compound, system, method, remark, result
free-standing (110) slab of tetragonal (P42/nmc) ZrO2 with 2 cation layers, "indexed on a 3.6 × 3.6 × 5.2 Å cell, bare, held to its symmetry", r2SCAN+rVV10, not checked against measurements; keeps its phase only while its symmetry is held, surface energy (mean of both faces) 2.92 J/m2; energy relative to the bulk monoclinic (P21/c) phase 2473.9 meV per cation; energy above the lowest structure found for this film 1156 meV per cation; magnitude of the difference between its faces' vacuum levels 0.00 eV
polar o-phase (Pca21) Hf0.5Zr0.5O2 (010) film with 6 layers of metal ions and vacuum on both sides, "polar axis c, Hf and Zr in alternate planes, at -3% biaxial strain, bare", r2SCAN+rVV10, not checked against measurements, "surface energy (mean of both faces, relative to the equally strained crystal) 2.24 J/m2; energy relative to the bulk monoclinic (P21/c) phase without strain 701.3 meV per cation; energy of the equally strained crystal that it was cut from relative to the bulk monoclinic (P21/c) phase without strain 119.5 meV per cation; magnitude of the difference between its faces' vacuum levels 0.00 eV"
isolated slab with 3 metal-atom layers built from bulk P21/c HfO2 in the (001) orientation, bare, r2SCAN on r2SCAN+rVV10 geometries, not checked against measurements; it may have no barrier to the lower form; only metastable, surface energy (mean of both faces) 1.99 J/m2; energy relative to the bulk monoclinic (P21/c) phase 1090.8 meV per cation; magnitude of the difference between its faces' vacuum levels 0.24 eV